DFT results

Y2SiAs (Cmcm) by DFT-r2SCAN → formation enthalpy -1.32 eV atom⁻¹
NaTlNpCl6 (P-31c) by r2SCAN+rVV10 → formation enthalpy -1.98 eV atom⁻¹
AgMnBr5 (P1) by r2SCAN+U+rVV10 → formation enthalpy -0.56 eV atom⁻¹
Ca3AuSi2 (P21/c) by DFT-r2SCAN → formation enthalpy -0.61 eV atom⁻¹
HgNpSnBr6 (P312) by r2SCAN+rVV10 → formation enthalpy -1.10 eV atom⁻¹
Sr3MgO (Pm-3m) by r2SCAN+rVV10 → formation enthalpy -1.18 eV atom⁻¹
Zr4Ag (I4/mmm) by DFT-r2SCAN → formation enthalpy -0.03 eV atom⁻¹
K2NiRh2O6 (C2/m) by r2SCAN+U → formation enthalpy -1.29 eV atom⁻¹